Computed values

cubic barium boride (BaB6) in Pm-3m by r2SCANh → G (polycrystalline average) 142 GPa, E_iso 324 GPa, Poisson coefficient ν in the isotropic approximation 0.143, C11 403 GPa, C12 25.5 GPa, C13 25.5 GPa [observed: Young's modulus 385 GPa (298 K)]
yellow-phase caesium tin iodide by GGA-PBEsol → formation energy -0.94 eV atom⁻¹
orthorhombic AlPd2 in Pnma by RPBE → lattice parameter a 5.518 Å, b lattice parameter 4.139 Å, c-axis lattice parameter 7.916 Å
orthorhombic ZnTmCsTe3 in Cmcm, at the r2SCAN+rVV10 geometry by PBE0 (remark: 4f levels left out) → theoretical direct band gap 2.75 eV
CeCoIn5 in P4/mmm by revPBE+D3 → net magnetic moment μ 0.12 μB/atom
monoclinic CdBi2S4 in C2/m, at the r2SCAN+rVV10 geometry by PBE0 → theoretical direct band gap 2.76 eV
cubic barium metastannate in Pm-3m by B3LYP → ε(0) 21.1 [observed: static permittivity 20 (perovskite, ceramic, 293 K, at 1 MHz)]
fayalite (iron(II) orthosilicate) by r²SCAN → energy of cohesion 5.62 eV atom⁻¹